Computed values

Task: estimate the r²SCAN+rVV10 shifted to the HSE06 gap result for P4N4Cl8 (P4_2/n).
Answer: optical absorption edge at 1 μm⁻¹ (direct transitions only) 6.01 eV, computed absorption edge offset above E_g 0.57 eV, optical absorption edge at 10 μm⁻¹ (direct transitions only) 6.42 eV, absorption coefficient at 589 nm from direct transitions 0.00 per μm and maximum theoretical PV efficiency for a 0.5-micrometer-thick absorber (direct absorption only) 0.0 %